Calculated properties

The (110) surface of CuSbS2 (C2/c) (14.7 Å film) was studied in HSE06 (remark: doubtful: this k-mesh is coarse for a metal), where its electron affinity (EA) equals 4.33 eV. As measured, CuSbS2 (phase not stated) has an electron affinity of 3.43 eV (measured ionisation energy minus 300 K indirect gap, XPS and optical absorption).

the scandium sesquiselenide (010) surface (Fddd) (8.0 Å film) was studied in HSE06, where its electron affinity (EA) equals 4.04 eV.

A two-dimensional crystal of germanium(II) iodide (P-3m1) (4 layers) was studied in HSE06, where its electron affinity (EA) equals 3.57 eV.

Within r2SCAN, the KHgTlTe (110) surface (F-43m) (5.7 Å film) (remark: doubtful: the cells may differ in a second way, such as a distortion that only some of them made, so their differences needn't come from the stated change) is found to have an electron affinity (EA) of 2.28 eV.